First-principles data

Within DFT (LDA), CsZnF3 [Pm-3m] is found to have an electron effective mass m* of 0.38 m_e.
Within DFT (PBE), Ti2CSi [Pmmn] (at 3 GPa) is found to have a V/N of 13.1 Å³ per atom.
V6GaGe [Pm-3] (-1% biaxial strain in the (001) plane) was studied in DFT (PBEsol), where its V/N equals 13.2 Å³ per atom.
Within PBE0@PBE, hexagonal tungsten trioxide [#191] (under 20 GPa pressure) is found to have a calculated direct gap Eg,dir of 3.745 eV. As measured, WO3 (P21/c) at ambient pressure has a smallest direct gap of 3.5 eV (direct optical gap, photoelectrochemical).
Within DFT (r2SCAN), ilmenite-type magnesium metastannate is found to have an orientationally averaged effective hole mass (harmonic average) of 1.849 m_e.
Within PET-OMAD-S (machine-learned potential), ZrGa2-type TiAl2 (uniaxial strain ε = +1% along [010]) (remark: without LO-TO splitting) is found to have an ω_max(Γ) of 344 cm^-1.
Ca2FeH6 (calcium iron hydride) [#225] was studied in DFT (PBEsol), where its V/N equals 9.2 Å³ per atom.
AuIn3 [I4/mmm] was studied in DFT (PBE) (remark: doubtful: it includes the strain energy of another functional's geometry), where its relative total energy (C2/m phase taken as zero) equals 58.41 meV per atom.
Fe3Ni4Pt [#139] was studied in DFT (LDA), where its mass density equals 11.26 g/cm³, its mean nearest-neighbour (NN) spacing equals 2.458 Å, its cell length a equals 3.523 Å, its lattice constant c equals 14.19 Å and its avg. NN distance at the Ni site (13 neighbors) equals 2.567 Å.
Cd3Zn3S5Se [#156] was studied in DFT (LDA), where its calculated direct gap Eg,dir equals 1.047 eV.
KYCuO3 [#44] (lattice parameters set to KScCuO3 values) was studied in DFT (PBEsol), where its mean nearest-neighbour (NN) spacing equals 1.999 Å and its avg. 1NN shell distance (Y site) equals 2.071 Å.
GeBiSbSe4 [#119] was studied in PW91, where its formation energy from the elements equals -0.21 eV/atom.